DFT results

## Pna21 BiInO3(110) on Fm-3m CaSe(100)
r2SCAN+rVV10 with HSE06 band edges results
conduction band offset Ec(film) − Ec(substrate): -0.36 eV

## Ba5Sn2Bi (I4/mcm)
r2SCAN meta-GGA results
occupied Bi 6s band center relative to the valence band maximum: -10.24 eV
occupied Bi 6p band center relative to the valence band maximum: -1.77 eV

## ScIrAl2 (Cmcm), 193Ir nuclear gamma resonance (NGR) spectrum
r2SCAN meta-GGA results
ΔEQ(Ir): -1.19 mm/s
zz component of the Ir electric-field-gradient tensor in its principal axis system: -7.75 ×10²¹ V/m²
(Vxx − Vyy)/Vzz at the Ir site: 0.03

## GaN (0001)–CoIn2 interface
r2SCAN meta-GGA results
interface energy per unit area: 1.19 J m⁻²

## CaLa2C (P-3m1)
r2SCAN meta-GGA results
maximum ρλ over the transport axes: 33.4 ×10⁻¹⁶ Ω m²

## Sb(0001) on SrO-ended SrTiO3(001) (cubic perovskite structure)
r2SCAN+rVV10 results
interfacial separation: 3.25 Å

## Mg5Pt (Pmma)
r2SCAN meta-GGA results
zz component of the Pt electric-field-gradient tensor in its principal axis system: 12.0 ×10²¹ V/m²
(Vxx − Vyy)/Vzz at the Pt site: 0.14

## Pb (111) on top of MgCO3 (10−14)
r2SCAN+rVV10 results
interfacial separation: 2.97 Å